Calculated properties

r2SCAN gives tetragonal Zr₅Rh (No. 123) a N(E_F) of 1.01 per eV per atom.